{"formula": "alpha-aluminum(III) oxide", "case": "complex formed by Si incorporated on the Al sublattice and N incorporated on the O sublattice, charge +1, spin 1/2, about C1 symmetry, nucleus: O with 4 Al at 1.85 to 2.03 Å, 2.72 Å from the atom with the most spin", "xc": "HSE06 hybrid DFT", "¹⁷O principal hyperfine coupling constant (smallest in magnitude) [MHz]": -5.44, "¹⁷O HFC principal value Aii (second largest in magnitude) [MHz]": -5.47, "¹⁷O A-tensor eigenvalue of largest magnitude [MHz]": -25.0, "core-polarization contribution to the ¹⁷O isotropic hyperfine coupling constant [MHz]": 5.03}
{"formula": "quartz (silicon(IV) oxide)", "sg": "P3_221", "case": "complex formed by Sn incorporated on the Si sublattice and Sn incorporated on the Si sublattice, charge -1, spin 1/2, about C1 symmetry, nucleus: O with 1 Si at 1.59 Å and 1 Sn at 1.95 Å, 3.35 Å from the atom with the most spin", "xc": "HSE06 hybrid DFT", "remark": "a lower, rearranged state exists", "¹⁷O principal hyperfine coupling constant (smallest in magnitude) [MHz]": -15.3, "¹⁷O HFC principal value Aii (second largest in magnitude) [MHz]": -15.6, "¹⁷O A-tensor eigenvalue of largest magnitude [MHz]": -28.3, "core-polarization contribution to the ¹⁷O isotropic hyperfine coupling constant [MHz]": 3.00}
{"formula": "HfZrO4", "sg": "Pc", "case": "Co on Hf's site, polar orthorhombic phase, Hf and Zr in alternate (001) planes, charge -1, spin 2, about C1 symmetry, nucleus: O with 2 Zr at 2.09 to 2.22 Å, 1 Co at 2.22 Å and 1 Hf at 2.23 Å, 2.22 Å from the atom with the most spin", "xc": "HSE06 hybrid DFT", "¹⁷O principal hyperfine coupling constant (smallest in magnitude) [MHz]": -5.65, "¹⁷O HFC principal value Aii (second largest in magnitude) [MHz]": -6.20, "¹⁷O A-tensor eigenvalue of largest magnitude [MHz]": -16.5, "core-polarization contribution to the ¹⁷O isotropic hyperfine coupling constant [MHz]": 2.59}
{"formula": "zircon-type hafnium(IV) silicate", "case": "complex formed by a H interstitial defect and a Si antisite on the Hf site, charge 0, spin 1/2, about C1 symmetry, nucleus: O with 1 H at 0.98 Å, 1 Si at 1.64 Å and 1 Hf at 2.28 Å, 2.87 Å from the atom with the most spin", "xc": "HSE06 hybrid DFT", "remark": "this charge is never the stable one", "¹⁷O principal hyperfine coupling constant (smallest in magnitude) [MHz]": -34.0, "¹⁷O HFC principal value Aii (second largest in magnitude) [MHz]": -34.6, "¹⁷O A-tensor eigenvalue of largest magnitude [MHz]": -48.7, "core-polarization contribution to the ¹⁷O isotropic hyperfine coupling constant [MHz]": 2.91}
{"formula": "monoclinic hafnium(IV) oxide", "sg": "P2_1/c", "case": "complex formed by Zr incorporated on the Hf sublattice and N incorporated on the O sublattice, charge +2, spin 1/2, on the O site with 3 Hf at a mean 2.08 Å, about C1 symmetry, nucleus: O with 1 N at 1.38 Å, 2 Hf at 2.26 to 2.28 Å and 1 Zr at 2.28 Å, 1.38 Å from the atom with the most spin", "xc": "HSE06 hybrid DFT", "¹⁷O principal hyperfine coupling constant (smallest in magnitude) [MHz]": 6.83, "¹⁷O HFC principal value Aii (second largest in magnitude) [MHz]": 10.6, "¹⁷O A-tensor eigenvalue of largest magnitude [MHz]": -57.6, "core-polarization contribution to the ¹⁷O isotropic hyperfine coupling constant [MHz]": 16.1}
{"formula": "monoclinic ZrO2", "sg": "P21/c", "case": "Ge on Zr's site next to a vacancy of O, charge -1, spin 1/2, on the O site with 3 Zr at a mean 2.09 Å, about C1 symmetry, nucleus: O with 3 Zr at 2.06 to 2.16 Å, 2.76 Å from the atom with the most spin", "xc": "HSE06 hybrid DFT", "¹⁷O principal hyperfine coupling constant (smallest in magnitude) [MHz]": -10.2, "¹⁷O HFC principal value Aii (second largest in magnitude) [MHz]": -10.3, "¹⁷O A-tensor eigenvalue of largest magnitude [MHz]": -14.5, "core-polarization contribution to the ¹⁷O isotropic hyperfine coupling constant [MHz]": 0.72}
{"formula": "rutile SnO2", "sg": "P42/mnm", "case": "Al on Sn's site next to Ta on Sn's site, charge +1, spin 1/2, about Cs symmetry, nucleus: O with 1 Al at 1.93 Å and 2 Sn at 2.10 Å, 2.7 Å from the atom with the most spin, mean of 2 alike", "xc": "HSE06 hybrid DFT", "¹⁷O principal hyperfine coupling constant (smallest in magnitude) [MHz]": 0.68, "¹⁷O HFC principal value Aii (second largest in magnitude) [MHz]": 0.80, "¹⁷O A-tensor eigenvalue of largest magnitude [MHz]": -22.7, "core-polarization contribution to the ¹⁷O isotropic hyperfine coupling constant [MHz]": 6.46}